With r2SCAN, we obtain for the alpha-strontium metatantalate(201) surface a surface energy of 0.97 J/m².
Calculations on BaSc2S4 (Pnma) with r2SCAN yield a density-of-states mass of the electrons of 0.72 mₑ, a density-of-states mass of the holes of 1.20 mₑ, an electrons' least distance to the next band, among the states near their edge of 0.21 eV, an electron mass in the lightest direction of 0.34 mₑ, an electron mass in the heaviest direction of 1.33 mₑ and a distance from the electrons' edge to the other spin's of 0.00 eV.
With r2SCAN, we obtain for Mg2CdS3 (Cmc21) a volume of 23.5 Å³ per atom.
With r2SCAN+rVV10, we obtain for the Y3CdO(111) surface (Pm-3m) a work function of 3.88 eV.
Calculations on the Zr2Tc(001) surface (Cmcm) with r2SCAN yield an adsorption energy of whole H2 in r2SCAN of -0.21 eV.
Calculations on the GaAl2N3(310) surface (Cmc2_1) with r2SCAN yield an ionization energy of 5.81 eV.
With r2SCAN, we obtain for the Er3As2Te(10-12) surface (P-3m1) (remark: on (10−12), O next to Er, H to As and Er) a barrier to splitting adsorbed H2O in r2SCAN of 0.71 eV and a transition-state energy for splitting H2O in r2SCAN of -0.23 eV.
With r2SCAN+rVV10, we obtain for GdZnAl (P63/mmc) a bulk modulus of 75 GPa.
Calculations on Ta2Co (I4/mcm) with r2SCAN+rVV10 yield a bulk modulus of 242 GPa.
With HSE06, we obtain for La2O2(O2) (C2/m) a theoretical band gap of 5.31 eV.
With r2SCAN, we obtain for the rock-salt niobium nitride(100) surface a work function of 3.00 eV. Experiment gives NbN (Fm-3m) a work function of 4.72 eV (MOCVD film, few at.% C and O).
With r2SCAN, we obtain for V36CrRh17C18 (P-6m2) a bulk modulus of 252 GPa.